formula & symmetry & method & computed minimum direct energy gap [eV] & mass per unit volume [g/cm3] & E$_{compound}$ − E$_{competing}$ phases [meV/atom] \\
\hline
RbBeAs & C2/m & hybrid DFT (HSE06) & 2.14 & 3.51 & -104 \\